Calculated properties

Zr$_2$CS MAX phase; AM05 (remark: doubtful: the average over energy may be far from the value at the Fermi level itself, and can even change the other way); mean density of states in a window of roughly ±0.4 eV centred on E$_F$ 0.236 states/eV per atom
YPtAs (P63/mmc), neutral As interstitial, 36-atom cell; DFT (PBEsol); mean density of states in a window of roughly ±0.4 eV centred on E$_F$ 0.320 states/eV per atom